DFT results

CaFe2O4-type CaCo₂O₄ | r²SCAN+U | distance to the next valence band: 0.00 eV